First-principles data

CH3 on the DMBD-covered Ru(10-15) surface (1.2 DMBD nm⁻²), 1.69 nm² cell, dmbd: 2,3-dimethylbutadiene | RPBE//rev-vdW-DF2 (remark: the same calculation in rev-vdW-DF2 missed its lab check on clean surfaces) | ΔE_ads (negative for stable adsorption): -2.09 eV
gaseous Ge(NH2)4, name: tetraaminogermane | binary-encounter-Bethe (BEB) theory on G0W0 levels//ωB97X-D3(BJ) (remark: not checked against measurements) | k_iz (Maxwellian, T_e = 2 eV): 4.5e-16 m³/s | k_iz (Maxwellian, T_e = 3 eV): 3.4e-15 m³/s | k_iz (Maxwellian, T_e = 5 eV): 2.1e-14 m³/s | k_iz (Maxwellian, T_e = 10 eV): 1e-13 m³/s
single Hf atom on freestanding 1T-SnS2 monolayer with one S vacancy in the top S layer, at its deepest site | r2SCAN+rVV10 (remark: a lower state that displaces an atom of the sheet isn't counted) | z − z_mid, with z_mid the mid-plane of the sheet: -1.44 Å | Bader partial charge of hafnium: 1.86 e | shortest Hf–Sn interatomic distance: 2.84 Å
In1 P1, hafnium-for-indium substitution (Hf_In), charge +1, atom: In with 4 P at 2.55 to 2.60 Å, 4.2 Å from the defect | HSE06 ΔSCF on r2SCAN geometries (remark: such values missed their lab check, which had only other elements; one k-point can split like atoms by about 0.3 eV) | In 3d binding energy shift with respect to the pristine bulk: 0.30 eV